Computed values

anatase (TiO2)_8 containing 1 substitutional Zr at Ti positions, (001) epitaxial film at a biaxial misfit strain of 0%, P-42m phase by r²SCAN+rVV10 (remark: not checked against measurements) -> mean bond distance around Ti 1.949 Å, shortest Ti bond length 1.898 Å, Ti-site ECoN 5.9, maximum Ti displacement from the ideal position 0.08 Å, mean bond distance around Zr 2.060 Å, shortest Zr bond length 2.036 Å
gallium- and molybdenum-doped TiO2 anatase (2 Ga and 1 Mo in place of titanium in 8 formula units), most stable ordering identified (Cm), optimized at zero stress by r²SCAN+rVV10 (remark: not checked against measurements) -> mean bond distance around Ti 1.943 Å, Ti-site ECoN 5.9, mean bond distance around Ga 1.969 Å, Ga-site ECoN 5.9, mean bond distance around Mo 1.901 Å, Mo-site ECoN 5.9
anatase TiO2 co-doped with 1 Ca on Ti and 2 F on O sites per 8 formula units, stress-free P-42m cell, most stable atomic arrangement found by r²SCAN+rVV10 (remark: not checked against measurements) -> mean bond distance around Ti 1.920 Å, Ti-site ECoN 5.6, mean bond distance around Ca 2.364 Å, Ca-site ECoN 6
In-doped rutile TiO2 with 2 In replacing Ti and 2 interstitial Li per 8 formula units, space group C2, fully optimized lattice, most stable atomic arrangement found by r²SCAN+rVV10 (remark: not checked against measurements) -> mean bond distance around Ti 1.936 Å, shortest Ti bond length 1.773 Å, Ti-site ECoN 5.4, maximum Ti displacement from the ideal position 0.40 Å, mean bond distance around In 2.159 Å, shortest In bond length 2.114 Å
anatase TiO2 co-doped with 1 V on Ti and 1 N on O sites per 8 formula units, most stable ordering identified (Cm), optimized at zero stress by r²SCAN+rVV10 (remark: not checked against measurements) -> mean bond distance around Ti 1.945 Å, Ti-site ECoN 5.9, mean bond distance around V 1.824 Å, V-site ECoN 4.5
brookite TiO2 with 1 Ti replaced by Ce in a cell of 8 formula units, P1 crystal, free of mechanical stress by r²SCAN+rVV10 (remark: not checked against measurements; the brookite cell's phonons weren't tested) -> mean bond distance around Ti 1.942 Å, Ti-site ECoN 5.6, mean bond distance around Ce 2.210 Å, Ce-site ECoN 5.9
rutile (001) TiO2/SiO2 SL, C2/m phase, 5/1 cation-layer periodicity, no external stress by r²SCAN+rVV10 (remark: not checked against measurements) -> mean bond distance around Ti 1.945 Å, shortest Ti bond length 1.883 Å, Ti-site ECoN 5.8, maximum Ti displacement from the ideal position 0.14 Å, mean bond distance around Si 1.801 Å, shortest Si bond length 1.774 Å
TiO2 (anatase, 8 f.u.) with Lu on 1 of the Ti sites and 1 H in interstitial positions, most stable ordering identified (Cm), optimized at zero stress by r²SCAN+rVV10 (remark: not checked against measurements) -> mean bond distance around Ti 1.941 Å, shortest Ti bond length 1.856 Å, Ti-site ECoN 5.7, maximum Ti displacement from the ideal position 0.22 Å, mean bond distance around Lu 2.152 Å, shortest Lu bond length 2.076 Å
rutile-structured TiO2 with Ti-site Sn substitution (4 in 8 f.u.), single stress-free SQS cell, Cm by r²SCAN+rVV10 (remark: not checked against measurements) -> mean bond distance around Ti 1.961 Å, shortest Ti bond length 1.897 Å, Ti-site ECoN 5.8, maximum Ti displacement from the ideal position 0.15 Å, mean bond distance around Sn 2.051 Å, shortest Sn bond length 2.027 Å
aluminum- and phosphorus-doped TiO2 anatase (1 Al and 1 P in place of titanium in 16 formula units), space group P1, fully optimized lattice, most stable atomic arrangement found by r²SCAN+rVV10 (remark: not checked against measurements) -> mean bond distance around Ti 1.937 Å, Ti-site ECoN 5.7, mean bond distance around Al 1.870 Å, Al-site ECoN 4.9, mean bond distance around P 1.549 Å, P-site ECoN 4
Nd-substituted, oxygen-deficient TiO2 (α-PbO2 type, 2 Ti replaced and 1 O removed per 8 f.u.), space group P1, fully optimized lattice, most stable atomic arrangement found by r²SCAN+rVV10 (remark: not checked against measurements; the α-PbO2-type cell is probably only metastable; the α-PbO2-type cell is partly reconstructed; the α-PbO2-type cell's phonons weren't tested) -> mean bond distance around Ti 1.910 Å, Ti-site ECoN 4.9, mean bond distance around Nd 2.415 Å, Nd-site ECoN 7.2